Calculated properties

Within r2SCAN, recoil-free γ-ray resonance absorption by tin-119 in monoclinic CrO8S2Sn [C2/m, no. 12] is found to have a Sn Mössbauer isomer shift with respect to CaSnO3 or SnO2 of 4.66 mm/s, a ΔE_Q(Sn) of 0.53 mm/s, a main component V_zz of the EFG tensor at Sn of -6.31 ×10²¹ V/m² and a Sn quadrupolar asymmetry parameter η_Q of 0.34.

orthorhombic Ca3Te4Y [Cmmm, no. 65] was studied in r2SCAN+rVV10, where its 11 component of the elastic stiffness tensor in Voigt notation equals 84.1 GPa, its 12 component of the elastic stiffness tensor in Voigt notation equals 13.7 GPa, its 13 component of the elastic stiffness tensor in Voigt notation equals 45.0 GPa, its 22 component of the elastic stiffness tensor in Voigt notation equals 116 GPa, its 23 component of the elastic stiffness tensor in Voigt notation equals 13.3 GPa and its 33 component of the elastic stiffness tensor in Voigt notation equals 84.8 GPa.